First-principles data

* amorphous InGaZnO$_4$ (a-InGaZnO$_4$), O atom (bonded to 2 In and 2 Zn; 3.76 Å from the defect) at an O vacancy (charge 0; the missing O was bonded to 1 In, 1 Ga and 1 Zn; nearest metals Ga at 1.8 Å, In at 2.1 Å, Zn at 2.4 Å, Ga at 2.8 Å and Ga at 3.2 Å): r2SCAN (remark: such values missed their lab check; a learned potential made the glass; it may ionize in a larger cell) ¹⁷O NMR quadrupolar coupling parameter C_Q -1.80 MHz, EFG asymmetry parameter η 0.88